First-principles data

r²SCAN+D3(BJ) predicts that Cl4 Na1 O1 Sb1 (C2/m, No. 12) has an electron band mass of 0.49 m₀.
DFT-LDA gives Ge1 In1 Te3 (R3̄, No. 148) a bulk modulus B_0 of 29 GPa.
GGA-PBEsol gives Cl6 Li1 Ru1 (P1̄, No. 2) a volume of 21.1 A^3/atom.
SevenNet-l3i5 (machine-learned potential) predicts that NbNi2Si3 (P-4m2) has a softest optical mode frequency at q = 0 (negative if unstable) of 127.6 cm-1.
vdW-DF2 gives Ca1 Cu1 Y2 (P4/mmm, No. 123) a formation enthalpy of -0.09 eV per atom.
AM05 gives Bi1 Cd3 Cl1 I2 (Pm, No. 6) a volume of 37.5 A^3/atom.
DFT-LDA predicts that Ba2CdBiAs (Cmc21) has a volume of 33.8 A^3/atom.
GGA-PBEsol predicts that Ba2 I1 O5 (C2, No. 5) has a volume of 20.6 A^3/atom.
r²SCAN+SOC gives In2AlGaN3Sb (Pm) a formation enthalpy of -0.18 eV per atom.
HSE gives O1 Y4 (Pm3̄m, No. 221) (remark: doubtful: it includes the strain energy of another functional's geometry) a formation enthalpy of -1.08 eV per atom.
GGA-PBEsol gives Cl1 Cs1 F6 (R3̄, No. 148) (ε_biax = -0.8% in the (0001) plane) a direction-averaged optical dielectric constant of 2.453, a n_∞ (orientational average) of 1.566 and a signed birefringence (n_ε − n_ω) of 0.018.
GGA-PBEsol gives Rh1 Ru2 Sc3 (P3̄m1, No. 164) a volume of 16.0 A^3/atom.